Simulation summary

We ran GAM on neutral antisite Al on the vanadium sublattice (next to 6 Al, 4 Cr and 4 V) in Al₂Cr₂V₃ (space group R-3m) (28-atom supercell, referenced to the pure elements) (remark: doubtful: it includes the strain energy of another functional's geometry) and found that its formation energy is -0.25 eV.
When neutral antisite Ga on the In sublattice (site 2 of 2) in ordered In₀.₇₅Ga₀.₂₅N (space group R-3m) (32-atom supercell, referenced to the pure elements) is calculated with TPSS (remark: doubtful: it includes the strain energy of another functional's geometry), the formation energy is -0.42 eV.